Li-Sr-Sn compound Li<sub>3</sub>Sr<sub>2</sub>Sn<sub>5</sub> (space group Ibam), (001) facet by r²SCAN -> surface energy 0.58 J m-2
orthorhombic BeSiN2 (space group Pna21), (320) surface by r²SCAN (remark: may be polar) -> surface energy 2.80 J m-2
Cu-Hf-Sn compound Cu<sub>2</sub>HfSn (space group P6<sub>3</sub>/mmc), (10-12) facet by r²SCAN -> surface energy 1.45 J m-2
Nb-Mo compound NbMo (space group Fd-3m), (331) facet by r²SCAN -> surface energy 2.87 J m-2
Na5InS4 (space group P21/m), (100) surface by r²SCAN -> surface energy 0.35 J m-2
zirconium tantalum nitride ZrTaN<sub>2</sub> (space group P4/mmm), (100) facet by r2SCAN+rVV10 -> surface energy 2.37 J m-2
Ti5Ge4 (space group P21/c), (100) surface by r²SCAN -> surface energy 1.61 J m-2
Sr-Ca-Zn compound SrCaZn<sub>2</sub> (space group Pmc2<sub>1</sub>), (011) facet by r²SCAN -> surface energy 0.58 J m-2
ScRhAl5 (space group P4/mmm), (100) surface by r²SCAN -> surface energy 1.64 J m-2
ZrSe3 (space group P21/m), (001) surface by r2SCAN+rVV10 -> surface energy 0.17 J m-2
Ca-Mg-Ga compound CaMgGa<sub>3</sub> (space group I-4m2), (103) facet by r²SCAN -> surface energy 0.87 J m-2
barium yttrium indium telluride Ba<sub>2</sub>YInTe<sub>5</sub> (space group Cmc2<sub>1</sub>), (061) facet by r2SCAN+rVV10 (remark: may be polar) -> surface energy 0.54 J m-2
barium gold oxide BaAuO<sub>2</sub> (space group C2/m), (110) facet by r²SCAN -> surface energy 0.54 J m-2
strontium lead iodide Sr<sub>3</sub>PbI<sub>8</sub> (space group P6<sub>3</sub>mc), (10-11) facet by r²SCAN -> surface energy 0.21 J m-2
barium platinum antimonide Ba<sub>2</sub>PtSb<sub>2</sub> (space group C2/m), (001) facet by PBEsol -> surface energy 0.40 J m-2
MnRh5Zn6 (space group Immm), (101) surface by r²SCAN -> surface energy 1.88 J m-2